formula & space group & case & method & remark & result & lab value \\
\hline
LiNbO3-type ZnTiO3 & R3c & Rh substituting for Zn, 1 in 8 & vdW-DF2 & - & calculated maximum bandgap in the neighbourhood of the Fermi energy 1.606 eV; calculated E_LUMO − E_HOMO 0.000 eV & undoped ZnTiO3 (R-3): band gap 3.1 eV \\
Y5SnSe4 & I4/m & Te substituting for Se, 1 in 12 & hybrid DFT (HSE06) & - & substitution energy 0.94 eV & - \\
CaAu₂AgAl₂ intermetallic & P3̄m1 & (112̄0) facet, 6.6 Å film & hybrid DFT (HSE06) & - & average DOS within approximately ±0.2 eV of the Fermi level 0.368 states/eV per atom & - \\
Sc2Zn & I4/mmm & (100) surface, 4.9 Å film & HISS & doubtful: it includes the strain energy of another functional's geometry & surface energy γ 1.43 J m⁻² & - \\
magnesium cadmium zinc oxide MgCdZn₄O₆ & P3 & lithium dopant on a zinc site (LiZn) (site 1 of 2), 1 in 12 & hybrid DFT (HSE06) & - & calculated maximum bandgap in the neighbourhood of the Fermi energy 2.709 eV; calculated E_LUMO − E_HOMO 0.000 eV & - \\
ordered CsSnCl₂.₅I₀.₅ & Amm2 & selenium dopant on a chlorine site (SeCl) (site 1 of 3), 1 in 20 & DFT (r2SCAN) & - & cell parameter a 5.584 Å; length of lattice vector b 11.70 Å; unit cell dimension c 11.36 Å; avg. dopant–NN distance (2 neighbors) 2.685 Å; relative change in volume per atom -2.014 % & - \\
Fe3Co2Ni7 & C2 & (001) surface, 6.0 Å film & DFT (PBEsol) & doubtful & spin polarization near EF -60.98 % & - \\
rubidium sodium iridium fluoride RbNaIrF₆ & P312 & neutral lithium interstitial defect (Liᵢ), 27-atom cell, from the pure elements & DFT-LDA & doubtful: it includes the strain energy of another functional's geometry & formation energy -3.94 eV & - \\
lanthanum tin oxide La₅Sn₃O & P6₃/mcm & phosphorus dopant on an oxygen site (PO), 1 in 4 & DFT-LDA & doubtful: it includes the strain energy of another functional's geometry & substitution energy 3.52 eV & - \\
tin germanide SnGe₁₁ & Cm & - & DFT (r2SCAN) & - & cell parameter a 17.75 Å; length of lattice vector b 4.065 Å; unit cell dimension c 8.138 Å & - \\
In3Al2Ga2P2As5 & Cm & - & DD-RSH-CAM & - & calculated VBM–CBM gap 1.47 eV & - \\
Y₃Sb₂S & P3̄m1 & - & DFT (PBEsol) & without LO-TO splitting & highest Γ-point phonon frequency 250 cm-1 & - \\